Simulation summary

Q: What does r2SCAN+rVV10 give for Pb substituting for Au in ScAuSnS2Se (space group Cmcm) (1 in 6) (remark: doubtful)?
A: The substitution energy is 0.40 eV.

Task: estimate the r²SCAN result for a (112̄0)-oriented C4 Mo1 Si2 W1 surface (space group P3m1) (7.7 Å film).
Answer: surface energy 2.12 J/m²

Q: What does r2SCAN+D3(BJ) give for a 2D sheet of Al3 B5 N5 P3 (space group Cm) (1 layer)?
A: The computed smallest direct gap is 2.383 eV.

Task: estimate the r²SCAN result for a neutral missing iodine atom (v(I)) (site 2 of 4) in I4 Tl2 Zn1 (space group P2₁) (28-atom cell).
Answer: mean outward shift of the defect site's first shell of neighbours 1.352 Å and largest shift of a host atom 1.387 Å

Q: What does HSE give for the (110) surface of Cu2In2Sb (space group C2/m) (10.5 Å film)?
A: The work function is 4.48 eV.

Task: estimate the HSE result for a (010)-oriented Ag3 F7 Mn1 surface (space group Cm) (7.1 Å film).
Answer: net magnetic moment 0.27 μB per atom

Task: estimate the GGA-PBEsol result for a thin (100)-oriented layer of Au2 Sc2 Zn3 (about 9 Å thick (on the ordered crystal's own axes), with Cu for the outermost Au).
Answer: work function 3.62 eV

Q: What does r²SCAN give for a lithium-for-sodium substitution (Li(Na)) in I1 Na1 O4 (space group C2/c) (1 in 4)?
A: The computed widest gap near the Fermi level is 2.576 eV and the computed gap between filled and empty levels is 2.576 eV.

Task: estimate the HISS result for a (100)-oriented As5 Ga1 In4 surface (space group I4̄) (14.2 Å film) (remark: doubtful: it includes the strain energy of another functional's geometry).
Answer: surface energy 1.00 J/m²

Q: What does DFT-LDA give for the (010) surface of Al2BAs3 (space group Imm2) (11.4 Å film)?
A: The surface energy is 1.14 J/m².

Q: What does GGA-PBEsol give for a (112̄0)-oriented Sn1 Yb1 Zn1 surface (space group P6₃mc) (9.2 Å film)?
A: The work function is 3.79 eV.

Q: What does HISS give for the (101̄1) surface of Li₂ZrF₆ (dilithium hexafluorozirconate) (space group P3̄1m) (9.5 Å film)?
A: The computed smallest direct gap is 9.691 eV.